First-principles data

Q: What does r²SCAN+rVV10 give for a rhombohedral Cu1 F6 Pt1(10-10) slab (R-3, rhombohedral) (5.8 Å thick film)?
A: The largest spin moment on one atom is 0.885 μB.

Q: What does LDA give for orthorhombic Br3 Cl3 Cs2 K1 Mo1 (Fmm2, orthorhombic)?
A: The largest spin moment on one atom is 2.343 μB.

Task: estimate the HISS result for a rhombohedral Cl1 H1 Ni1 O1(010) slab (R3m, rhombohedral) (4.9 Å thick film) (remark: doubtful: the result may have an error that comes from the set-up or the analysis).
Answer: largest spin moment on one atom 1.738 μB

Q: What does r²SCAN give for a substitutional tungsten impurity at the vanadium site (W_V) in orthorhombic Mg1 O5 V2 (Cmcm, orthorhombic) (1/12 substitution)?
A: The largest spin moment on one atom is 0.870 μB.

Task: estimate the HISS result for the (10-10) surface of MnPdS2 (R-3m) (5.4 Å film).
Answer: largest spin moment on one atom 3.869 μB

Q: What does HSE06 give for BaMn2PAs (I4mm)?
A: The largest spin moment on one atom is 3.853 μB.

Task: estimate the HSEsol result for a substitutional iron impurity at the titanium site (FeTi) in NiAs-type titanium monosulfide (1/18 substitution).
Answer: largest spin moment on one atom 3.116 μB

Q: What does PBEsol give for a tetragonal K2 O4 Os1 Rb1(100) slab (I-4m2, tetragonal) (12.7 Å thick film)?
A: The largest spin moment on one atom is 0.512 μB.

Q: What does r²SCAN give for a trigonal Bi1 Cl6 Cs1 Mn1(11-20) slab (P312, trigonal) (10.2 Å thick film)?
A: The largest spin moment on one atom is 4.533 μB.

Q: What does HISS give for KNdS2 (R-3m)?
A: The largest spin moment on one atom is 2.973 μB.

Q: What does HSE06 give for an orthorhombic Al1 Fe2 La1 O6(100) slab (Imm2, orthorhombic) (11.1 Å thick film)?
A: The largest spin moment on one atom is 4.099 μB.

Task: estimate the r²SCAN result for the (001) surface of NaCuF3 (Pnma) (5.4 Å film).
Answer: largest spin moment on one atom 0.771 μB